Simulation summary

- Ge adatom on Cu(111): r2SCAN+rVV10 (remark: not checked against measurements) adsorption energy relative to the free atom (negative = bound) -3.788 eV
- single Mo adatom on Al(111) with Pd in a quarter of its top layer: RPBE (remark: the same calculation in r2SCAN+rVV10 missed its lab check on metal adatoms; the adatom is partly embedded, or the surface buckles under it; functionals disagree on its spin; the added element's arrangement is assumed) adsorption energy relative to the free atom (negative = bound) -3.244 eV